GaCuPd$_{6}$ (P4/mmm), neutral $\mathrm{Cu_{Pd}}$ center (site 1 of 2), supercell size: 32 atoms
functional: r2SCAN+SOC
density of states within about 0.4 eV of the Fermi level: 0.815 states/eV per atom

Pt$_{8}$LaCa$_{3}$ (Cm)
functional: DFT-HSE06
density of states within about 0.4 eV of the Fermi level: 0.505 states/eV per atom

Ga$_{6}$CuPd$_{5}$ (C2/m)
functional: r2SCAN-L
density of states within about 0.4 eV of the Fermi level: 0.296 states/eV per atom

211 MAX phase AlTa$_{2}$C, $\mathrm{Cr_{Al}}$ center, site fraction 1/8
functional: DFT-PBEsol
density of states within about 0.4 eV of the Fermi level: 0.382 states/eV per atom
spin polarisation near the Fermi level: 2.05 %
largest spin moment on one atom: 2.539 μB

PdIrTi$_{6}$ (Pm-3)
functional: DFT-PBEsol
density of states within about 0.4 eV of the Fermi level: 1.334 states/eV per atom

Rh$_{2}$SrO$_{6}$ (P-31m)
functional: DFT-r2SCAN
density of states within about 0.4 eV of the Fermi level: 0.416 states/eV per atom
spin polarisation near the Fermi level: -58.29 %
largest spin moment on one atom: 0.919 μB

Fe6GaGe (P-6m2), neutral Fe vacancy (site 2 of 2), 24-atom cell
functional: DFT-r2SCAN
density of states within about 0.4 eV of the Fermi level: 0.577 states/eV per atom
spin polarisation near the Fermi level: -34.91 %
net spin moment of the cell: 41.39 μB
largest spin moment on one atom: 2.585 μB

GaBa$_{6}$Sb$_{2}$ (P31m), neutral $\mathrm{Va_{Sb}}$ center, supercell size: 27 atoms
functional: DFT-HSE06
density of states within about 0.4 eV of the Fermi level: 0.865 states/eV per atom

Pd$_{14}$VSc (P4/mmm), neutral $\mathrm{Va_{Pd}}$ center (site 2 of 5), supercell size: 32 atoms
functional: DFT-r2SCAN
density of states within about 0.4 eV of the Fermi level: 1.070 states/eV per atom
spin polarisation near the Fermi level: 19.85 %
net spin moment of the cell: 1.535 μB
largest spin moment on one atom: 1.721 μB

NiCo$_{7}$B$_{8}$ (Pm), neutral $\mathrm{Va_{B}}$ center (site 4 of 8), supercell size: 32 atoms
functional: DFT-PBEsol
density of states within about 0.4 eV of the Fermi level: 0.542 states/eV per atom

lanthanum platinum bismuthide (P6$_{3}$mc)
functional: HSE03
density of states within about 0.4 eV of the Fermi level: 0.262 states/eV per atom

Sn$_{4}$AgAuPd$_{2}$ (P2/m)
functional: GAM
density of states within about 0.4 eV of the Fermi level: 0.368 states/eV per atom